First-principles data

Within r2SCAN, Hf3SnO8 (space group P-1) is found to have a modulus of elasticity in shear of 84 GPa and a Young's modulus of 221 GPa.
Within G0W0@r2SCAN, Mo2GaC MAX phase (space group P63/mmc) is found to have an inelastic lifetime τ of 2 eV electrons in the G0W0 approximation of 3.8 fs, an electron inelastic mean free path λ at 2 eV in the G0W0 approximation of 1.65 nm, an electron inelastic mean free path λ at 5 eV in the G0W0 approximation of 0.8 nm, a hot-hole lifetime at 2 eV (G0W0) of 6.2 fs and an inelastic scattering length of holes at 2 eV in the G0W0 approximation of 1.9 nm.
KSr2TaO5 (space group I4/mcm) was studied in r2SCAN, where its total magnetic moment per atom equals 0.0 μ_B/atom.
rhombohedral Al4C3 (space group R-3m) was studied in Boltzmann equation in r2SCAN, where its anisotropy factor κ_lat(max)/κ_lat(min) at T = 300 K from the BTE with the r2SCAN meta-GGA equals 1.01, its smallest eigenvalue of the κL tensor at 300 K (r2SCAN-BTE) equals 28.22 W m⁻¹ K⁻¹, its mean relative phonon linewidth at 300 K (r2SCAN) equals 1.2 % and its average κL at 300 K (BTE, r2SCAN) equals 28.42 W m⁻¹ K⁻¹.
Ba5Bi3O (space group Fmmm) (temperature: 300) was studied in r2SCAN, where its phonon thermal conductivity κph in the direction where it is highest, from the Boltzmann equation with r2SCAN at 300 K equals 0.57 W m⁻¹ K⁻¹, its average lattice thermal conductivity κL at 300 K without isotope scattering (Boltzmann transport equation, r2SCAN) equals 0.51 W m⁻¹ K⁻¹, its 4ph scattering rate Γ_4ph normalised by the total rate for heat-carrying modes at 300 K (BTE with r2SCAN force constants) equals 18.6 %, its MFP below which phonons contribute 50% of κ_lat at 300 K (r²SCAN, BTE) equals 9.0 nm, its r2SCAN-BTE κl ∥ a at 300 K equals 0.57 W m⁻¹ K⁻¹ and its κph(300 K) parallel to b from the Peierls–Boltzmann equation at the r²SCAN level equals 0.44 W m⁻¹ K⁻¹.
La2GaN3 (space group C2/c) was studied in r2SCAN, where its lattice thermal conductivity along the most conductive direction at 300 K (r2SCAN) equals 2.81 W m⁻¹ K⁻¹.
Ti6N5 (space group C2/m) (compare: elements) was studied in LDA, where its volume V calculated within the local density approximation (LDA) equals 9.88 Å^3/atom and its E_f (LDA) equals -2.061 eV atom⁻¹.
Within an optimally tuned hybrid (PBE-based, with a spin-orbit correction), Ge2As2Se5 (space group P-3m1) is found to have a calculated energy difference ΔEg between the smallest direct and fundamental band gaps using the optimally tuned (OT) hybrid of 0.00 eV.